DFT results

According to r²SCAN+rVV10, Ce1 Se4 Tl4 in No. 12 has an average electron effective mass of 47.00 m_e.
At the r2SCAN level, NbPd6Au2 in P42/mnm shows a worst-axis ρ_0λ of 16.4 ×10⁻¹⁶ Ω m².
At the r2SCAN level, phenakite-type LiZnPO4 shows an average electron effective mass of 0.54 m_e.
According to HSE06, Rb2Ca2NpO6 in C2/m has a calculated direct band gap of 4.32 eV.
At the r2SCAN level, Pd15Zn4Bi in P4/mmm shows an electron occupation of the 6p subshell per bismuth atom of 2.9 and a centroid of the occupied Bi 6p PDOS (E_F = 0) of -4.54 eV.
According to r2SCAN, Ga3 Ni1 Sr1 in No. 107 has a bulk modulus B of 72 GPa.
At the HSE06 level, Bi2O2(BO3) in Cmc21 shows a bandgap calculated with spin–orbit coupling (SOC) of 0.00 eV.
According to r2SCAN, Cr2 Ni5 Rh1 in No. 71 has a real part of the relative permittivity at 633 nm of -9.3 and an imaginary part of the dielectric constant at a wavelength of 633 nm of 26.
According to r2SCAN, SrCa2Ag in P4/mmm has a mean Bader charge on strontium atoms of 0.73 e, a mean Bader charge on calcium atoms of 0.60 e and a mean Bader charge on silver atoms of -1.92 e.
According to r2SCAN, NdBe13 in Fm-3c has a ΔH_f of -0.17 eV atom⁻¹.
At the r2SCAN level, In1 Pt2 Ti2 in No. 136 shows an electron occupation of the 5p subshell per indium atom of 2.5 and a centroid of the occupied In 5p PDOS (E_F = 0) of -3.30 eV.
According to r2SCAN, Ca2Ni15Cu2 in R-3m has a calculated electronic band gap of 0.00 eV.
At the r²SCAN+rVV10 level, K2NiF4-type Cs2CdCl4 in No. 139 shows an electron occupation of the 5p subshell per cesium atom of 6.0, an occupied Cs 5p band center relative to the valence band maximum of -6.02 eV, an electron occupation of the 4d subshell per cadmium atom of 10, an occupied Cd 4d band center relative to the valence band maximum of -6.50 eV, an electron occupation of the 3p subshell per chlorine atom of 5.7 and an occupied Cl 3p band center relative to the valence band maximum of -1.02 eV.
According to r²SCAN+rVV10, C14H18N4O12Zn in No. 2 has a band gap pressure coefficient of -60.9 meV/GPa, a calculated hydrostatic deformation potential of the gap (dE_g/dlnV) of 1.06 eV, a calculated derivative of the smallest direct gap with respect to ln V of 0.81 eV and a B of 17.5 GPa.
According to r²SCAN+U, O9 V3 Y2 in No. 4 has an energy above the convex hull of 108 meV per atom and a theoretical density of 4.94 g/cm^3.
According to r²SCAN+rVV10, C16H12ClNO2S in Cc has a mean C Bader volume of 9.9 Å³, a mean H Bader volume of 6.1 Å³, a mean O Bader volume of 18.1 Å³, a mean N Bader volume of 12.8 Å³, a mean S Bader volume of 27.4 Å³ and a mean Cl Bader volume of 28.5 Å³.